DFT results

adsorbed platinum cluster of 5 atoms on single-layer MoTe₂, lowest form found, unreacted with the surface / r2SCAN+rVV10 (remark: this method missed its lab check) / binding energy per atom relative to isolated adatoms (positive = bound): 0.58 eV / dissociation energy for loss of one atom as an isolated adatom: 0.67 eV / E_f/atom, referenced to the bulk metal: 1.92 eV / average binding energy per atom of the supported cluster, free-atom reference (positive = bound): 4.19 eV / dissociation energy into adsorbed 3-atom and 2-atom clusters: 2.17 eV
a 6-atom Co cluster on bare AlN(10-10), lowest form found, unreacted with the surface / rev-vdW-DF2 (remark: the same calculation in r2SCAN+rVV10 missed its lab check; a larger cell may hold a lower, longer shape) / binding energy per atom relative to isolated adatoms (positive = bound): 1.00 eV / dissociation energy for loss of one atom as an isolated adatom: 1.05 eV / E_f/atom, referenced to the bulk metal: 1.36 eV / average binding energy per atom of the supported cluster, free-atom reference (positive = bound): 3.81 eV / dissociation energy into adsorbed 4-atom and 2-atom clusters: 2.04 eV / dissociation energy into adsorbed 3-atom and 3-atom clusters: 0.99 eV
Co_6 on clean RuAl(110), lowest form found, unreacted with the surface / PBEsol (remark: the same calculation in r2SCAN+rVV10 missed its lab check) / binding energy per atom relative to isolated adatoms (positive = bound): 0.36 eV / dissociation energy for loss of one atom as an isolated adatom: 0.55 eV / E_f/atom, referenced to the bulk metal: 0.74 eV / average binding energy per atom of the supported cluster, free-atom reference (positive = bound): 5.08 eV / dissociation energy into adsorbed 3-atom and 3-atom clusters: 1.37 eV
cluster of 4 ruthenium atoms on a silanized, (101)-oriented α-cristobalite SiO₂ substrate with 2.4 trimethylsilyloxy and 2.4 OH groups per square nanometre, lowest form found, unreacted with the surface / r2SCAN+rVV10 (remark: this method missed its lab check; may include a change of the surface itself; an atom lies within the surface; rests on an intact structure that is metastable against reacting with the surface; the flat form isn't level) / binding energy per atom relative to isolated adatoms (positive = bound): 2.22 eV / dissociation energy for loss of one atom as an isolated adatom: 3.24 eV / dissociation energy into adsorbed 2-atom and 2-atom clusters: 4.41 eV
4-atom Zn cluster on the Rh(111) surface, lowest form found, unreacted with the surface / RPBE (remark: the same calculation in r2SCAN+rVV10 missed its lab check; a larger cell may hold a lower, longer shape) / binding energy per atom relative to isolated adatoms (positive = bound): 0.06 eV / dissociation energy for loss of one atom as an isolated adatom: 0.07 eV / E_f/atom, referenced to the bulk metal: -0.55 eV / average binding energy per atom of the supported cluster, free-atom reference (positive = bound): 1.29 eV / dissociation energy into adsorbed 2-atom and 2-atom clusters: 0.17 eV
4-atom zinc nucleus on clean θ-TaN(0001) (Ta-terminated), lowest form found, unreacted with the surface / PBEsol (remark: the same calculation in r2SCAN+rVV10 missed its lab check; a larger cell may hold a lower, longer shape) / binding energy per atom relative to isolated adatoms (positive = bound): 0.00 eV / dissociation energy for loss of one atom as an isolated adatom: 0.02 eV / E_f/atom, referenced to the bulk metal: -0.49 eV / average binding energy per atom of the supported cluster, free-atom reference (positive = bound): 2.07 eV / dissociation energy into adsorbed 2-atom and 2-atom clusters: 0.10 eV
a 3-atom Fe cluster on bare β-Si3N4(0001), lowest form found, unreacted with the surface / rev-vdW-DF2 (remark: the same calculation in r2SCAN+rVV10 missed its lab check; the surface is metastable, as it has a lower form) / binding energy per atom relative to isolated adatoms (positive = bound): 0.05 eV / dissociation energy for loss of one atom as an isolated adatom: 0.42 eV / E_f/atom, referenced to the bulk metal: 0.37 eV / average binding energy per atom of the supported cluster, free-atom reference (positive = bound): 4.66 eV
cluster of 6 bismuth atoms on an octahedrally coordinated (1T) SnS₂ monolayer, lowest form found, unreacted with the surface / HSE06+D3(BJ)//r2SCAN+rVV10 (remark: the same calculation in r2SCAN+rVV10 missed its lab check; the intact adatom is only metastable) / binding energy per atom relative to isolated adatoms (positive = bound): 1.59 eV
In_2/(2×1)-O/Mo(110) (θ_O = 0.5 ML, O at 3-fold hollow sites), lowest form found, unreacted with the surface / RPBE (remark: the same calculation in r2SCAN+rVV10 missed its lab check) / binding energy per atom relative to isolated adatoms (positive = bound): 0.02 eV / dissociation energy for loss of one atom as an isolated adatom: 0.03 eV / average binding energy per atom of the supported cluster, free-atom reference (positive = bound): 2.06 eV
W_3 on clean GaN(101̄0), lowest form found, unreacted with the surface / r2SCAN+rVV10 (remark: this method missed its lab check; the intact adatom is only metastable) / binding energy per atom relative to isolated adatoms (positive = bound): 1.01 eV
2-atom Co cluster on CH₃-covered Si(111) with full coverage of one CH₃ on each top-layer Si atom, lowest form found, unreacted with the surface / PBEsol (remark: the same calculation in r2SCAN+rVV10 missed its lab check; may include a change of the surface itself; an atom lies within the surface; the lowest form lies wholly beneath the top layer; includes the cost of raising sunken adatoms to the surface; a much lower form may have been missed; the flat form isn't level) / binding energy per atom relative to isolated adatoms (positive = bound): 0.23 eV / dissociation energy for loss of one atom as an isolated adatom: 0.46 eV
4-atom ruthenium cluster supported on fluorinated α-Al₂O₃(0001) at a bridging fluorine coverage of 15.3 nm⁻², lowest form found, unreacted with the surface / rev-vdW-DF2 (remark: the same calculation in r2SCAN+rVV10 missed its lab check) / binding energy per atom relative to isolated adatoms (positive = bound): 3.21 eV / dissociation energy for loss of one atom as an isolated adatom: 4.93 eV / E_f/atom, referenced to the bulk metal: 3.83 eV / average binding energy per atom of the supported cluster, free-atom reference (positive = bound): 3.33 eV / dissociation energy into adsorbed 2-atom and 2-atom clusters: 4.97 eV